Simulation summary

[HISS] monoclinic La2Se3 (space group #11), (001) facet, 8.4 Å thick layer: electron affinity χ = 2.61 eV
[WC] anti-ThCr2Si2-type La2BiO2, neutral vacancy on the O sublattice (V_{O}), 25 atoms per supercell, pure elements as reference (remark: doubtful: it includes the strain energy of another functional's geometry): formation energy = 6.27 eV
[GGA-PBEsol] rhombohedral BaIrRhCu (space group #160): density of states within about 0.4 eV of the Fermi energy = 0.886 states/eV per atom, electron spin polarization in an energy window around EF = -7.69 %, highest spin moment of any atom = 0.266 Bohr magnetons
[EAM (force field)] rhombohedral PtAg2Cu4 (space group #160): elastic stiffness c44 = 33.17 GPa, Poisson's ratio (Hill) = 0.363, longitudinal sound speed in the polycrystalline material = 3.885 km/s, polycrystalline shear wave velocity = 1.799 km/s, elastic Debye temperature θD = 251.2 K
[HISS] Mo2SSe2Te, P at the Se position (P_{Se}) (site 2 of 2) in a sheet, substitution level 1/12: computed E_LUMO − E_HOMO = 0.911 eV, total spin magnetic moment of the cell = 1 Bohr magnetons, highest spin moment of any atom = 0.262 Bohr magnetons
[BEEF-vdW] tetragonal VRh (space group #123), (110) facet, 3.8 Å thick layer (remark: doubtful: it includes the strain energy of another functional's geometry): surface energy γ = 2.50 J/m²
[vdW-DF3-opt1] rhombohedral Nb3Mo3CuAl (space group #146), Au at the Cu position (Au_{Cu}), substitution level 1/4 (remark: doubtful: it includes the strain energy of another functional's geometry): substitution energy = -0.61 eV
[MACE-MPA-0 (machine-learned potential)] Sc8P3S4 (space group C2/m), neutral S vacancy (site 3 of 3), 30-atom cell, from the pure elements: formation energy = 4.23 eV
[r²SCAN] tetragonal NiBi2O6 (space group #136), Cl at the O position (Cl_{O}) (next to 1 Ni), substitution level 1/24: a = 4.872 angstrom, cell parameter along the c axis = 9.848 angstrom, average distance from the impurity site to its closest neighbour = 2.195 angstrom, relative variation of the volume per atom = 3.496 %
[HSE] monoclinic K2PbZrTe4 (space group #10), neutral vacancy on the Pb sublattice (V_{Pb}), 32 atoms per supercell, pure elements as reference (remark: doubtful: it includes the strain energy of another functional's geometry): formation energy = 2.81 eV
[PBEsol+DMFT] monoclinic Cr2Rh3Pt4 (space group #12), (001) facet, 15.3 Å thick layer (remark: not the ground state): largest screened d-shell local moment in the paramagnetic phase = 3.401 Bohr magnetons, instantaneous d-shell moment (maximum over sites) = 3.691 Bohr magnetons
[r²SCAN] hexagonal TaMnGe (space group #189), (10-10) facet, 5.6 Å thick layer (remark: doubtful): surface energy γ = 2.31 J/m²
[HSE] orthorhombic ordered InP0.5As0.5 (space group #25), neutral vacancy on the In sublattice (V_{In}) (site 2 of 5), 32-site supercell (remark: doubtful: the moment doesn't fit the electron count, so bands are partly filled on this k-mesh): computed E_LUMO − E_HOMO = 0.000 eV, total spin magnetic moment of the cell = 1.5 Bohr magnetons, highest spin moment of any atom = 0.240 Bohr magnetons
[DD-r2SCANH] Li2H6PtO6 (space group P-3), Pb substituting for Li, 1 in 6: computed max. energy gap near EF = 2.421 eV, computed E_LUMO − E_HOMO = 0.000 eV, total spin magnetic moment of the cell = 1 Bohr magnetons, highest spin moment of any atom = 0.223 Bohr magnetons
[LDA] cubic TiRu2Ge (space group #225) (remark: doubtful): density of states within about 0.2 eV of the Fermi energy = 0.051 states/eV per atom
[OFR2] hexagonal SrPdAs (space group #194) (remark: doubtful: it includes the strain energy of another functional's geometry): formation energy from the elements = -1.01 eV atom⁻¹
[HSE] rhombohedral Ca2Pd3Sn2 (space group #160), neutral vacancy on the Sn sublattice (V_{Sn}) (11-fold site), 28 atoms per supercell, pure elements as reference (remark: doubtful: it includes the strain energy of another functional's geometry): formation energy = 1.15 eV
[r²SCAN] SnSiGe2 (space group P-4m2): a = 4.119 angstrom, cell parameter along the c axis = 11.70 angstrom
[MGGAC] monoclinic Ba2Ta2O7 (space group #12), (110) facet, 12.4 Å thick layer: ionisation energy = 6.50 eV
[MACE-MPA-0 (machine-learned potential)] orthorhombic MoPd5CuAg (space group #42): excess enthalpy over a mechanical mixture of I4/mmm MoPd5Ag2 and I4/mmm MoPd5Cu2 = 18.01 meV per atom
[vdW-DF2] ZrNiGa (space group P-62m), (10-10) surface, 11.8 Å film (remark: doubtful: it includes the strain energy of another functional's geometry): surface energy γ = 1.61 J/m²
[GGA-PBEsol] Mn2Ga2Si (space group P-3m1): total magnetic moment per atom = 0.70 μ_B/atom
[BLYP] tetragonal Rb2KVOF5 (space group #107), Ba at the Rb position (Ba_{Rb}), substitution level 1/6: total spin magnetic moment of the cell = 4 Bohr magnetons, highest spin moment of any atom = 1.354 Bohr magnetons
[HSE] BaGa (space group P63/mmc), neutral Ga vacancy, 24-atom cell (remark: doubtful): density of states within about 0.4 eV of the Fermi energy = 0.659 states/eV per atom
[r²SCAN] orthorhombic GaO (space group #44): a = 3.082 angstrom, unit-cell edge length b = 8.151 angstrom, cell parameter along the c axis = 4.870 angstrom, mass per unit volume = 4.653 g/cm3, nearest-neighbor distance averaged over all atoms = 1.891 angstrom, separation of the closest pair of atoms = 1.891 angstrom
[MACE-MPA-0 (machine-learned potential)] monoclinic SnGeS2Se2 (space group #11), Ga at the Sn position (Ga_{Sn}), substitution level 1/4 (remark: doubtful: it includes the strain energy of another functional's geometry): substitution energy = 0.02 eV
[SevenNet-0 (machine-learned potential)] orthorhombic YSc2PtGa3Ge2 (space group #38), (010) facet, 5.9 Å thick layer: surface energy γ = 1.01 J/m²
[HSE] tetragonal Hf2VC3 (space group #139), (110) facet, 4.5 Å thick layer: density of states within about 0.2 eV of the Fermi energy = 0.246 states/eV per atom
[GGA-PBEsol] orthorhombic W2NiB2 (space group #71): density of states within about 0.4 eV of the Fermi energy = 0.317 states/eV per atom
[HSE] trigonal BaIrGeO6 (space group #149) (remark: not the ground state): total magnetic moment per atom = 0.33 μ_B/atom
[r²SCAN] monoclinic Sn4Ge2PbSi (space group #8): volume = 30.6 Å3/atom
[r²SCAN] rhombohedral BaPtPd2Ga4 (space group #166), neutral N at an interstitial site (N_{i}), 32-site supercell: maximum host-atom displacement Δr_max = 0.488 angstrom